Compound, Case, Theory, Remark, Result
monoclinic HfO2(010) slab contacted on both sides by TiN(001), N atom (bonded to 5 Ti at 2.04 to 2.08 Å; 2.2 Å from the defect's centre; 4.2 Å into the electrode from the electrode's other outer plane) at a Ti vacancy (4.2 Å into the electrode from the electrode's outer plane) in a stack, r2SCAN ΔSCF, "atoms' shifts narrowly missed their lab check; one small model of the interface; the stack has a lower, rebuilt form", ΔEB(N 1s) relative to the same atom in the defect-free system -0.58 eV
AlN, "N interstitial paired with a Sc substitutional on Al, charge -1, atom: N with 1 N at 1.49 Å, 2 Al at 1.76 to 1.88 Å and 1 Sc at 2.05 Å, part of the defect", PBEsol ΔSCF on r2SCAN geometries, such values missed their lab check, N 1s XPS chemical shift relative to the defect-free host -0.67 eV
bare Mo(110) surface, "N atom (in C8H24N4Ta; bonded to 2 C and Ta, and to Mo of the surface; N-C 1.45 to 1.47 Å, N-Ta 2.35 Å, N-surface Mo 2.19 Å) of reacted Ta(NMe2)5 (split into C8H24N4Ta (on Mo) and C2H6N (on Mo)), adsorbed at a surface density of 0.89 × 10¹⁴ per cm²", RPBE ΔSCF on r2SCAN+rVV10 geometries, not checked against measurements; other products may be lower, "core-level N 1s binding-energy shift (relative to N bonded to 2 C and Ta in gaseous Ta(NMe2)5, a mean over 5 such atoms, after adding the adsorbate-free surface's work function) 0.24 eV"
bare monoclinic HfO2(001), "N atom (bonded to N, and to O and Hf of the surface) of intact adsorbed N2O, coverage 0.95 per nm²", PBEsol ΔSCF on r2SCAN+rVV10 geometries, "not checked against measurements; the surface is metastable, as it has a lower form; less sure, as electrons probably drifted into a level that the hole pulls down", N 1s BE shift (reference: N attached to N in N2O vapor) -1.50 eV
α-cristobalite SiO2(101) with 4.9 single silanols per nm², "N atom (in C8H24N4O3Ta; bonded to 2 C and Ta; accepting an H bond from O; N-C 1.46 Å, N-Ta 1.99 Å) of the adsorbed product of the step O-Ta(NMe2)4* + O3 → O-Ta(NMe2)3(NMeCH2-OOOH)* (earlier: Ta(NMe2)5 binds at O-H and loses NMe2 as HNMe2), coverage 0.61 per nm²", r2SCAN ΔSCF on r2SCAN+rVV10 geometries, not checked against measurements; the product may have lower forms, "N 1s core-level shift referenced to N with 2 C neighbours and one Ta neighbour in Ta(NMe2)5 vapour, averaged over 5 such atoms 1.21 eV; initial-state contribution to the N 1s core-level binding-energy shift relative to N bonded to 2 C and Ta in gaseous Ta(NMe2)5, averaged over 5 such atoms 1.80 eV; ΔEFS, final-state part of the N 1s CLS referenced to N bound to 2 C and Ta in gaseous Ta(N(CH3)2)5, mean of 5 such atoms -0.59 eV"
GaN, "Be interstitial paired with a B substitutional on Ga, charge +2, atom: N with 1 B at 1.55 Å, 1 Be at 1.86 Å and 3 Ga at 2.07 to 2.22 Å, 1.6 Å from the defect", PBEsol ΔSCF on r2SCAN geometries, such values missed their lab check, N 1s XPS chemical shift relative to the defect-free host 1.52 eV